Calculated properties

When Zn2Pd3Y in P63/mmc is calculated with r2SCAN, the Bader partial charge averaged over Y sites is 1.81 e, the Bader partial charge averaged over Pd sites is -0.79 e and the Bader partial charge averaged over Zn sites is 0.28 e.
When Sc4NiIrCu2 in R-3m is calculated with r2SCAN, the bare conduction-electron plasma energy Ep is 4.69 eV, the lowest principal unscreened plasma frequency is 4.61 eV, the lowest plasmon frequency is 13.39 eV, the quasi-static Q_LSPR (−ε1/ε2) at 633 nm is 0.05, the percentage of solar radiation absorbed by an opaque slab is 42 % and the visible light transmittance of a 10 nm film is 39 %.
When CoFeVGe in F-43m is calculated with r2SCAN, the imaginary part of the interband dielectric function at 3 eV is 21 and the imaginary part of the interband dielectric function at 5 eV is 9.4.
When CrPO2 in P2/c is calculated with r2SCAN+U, the Cr–O nearest-neighbor distance is 1.96 Å and the P–O nearest-neighbor distance is 2.00 Å.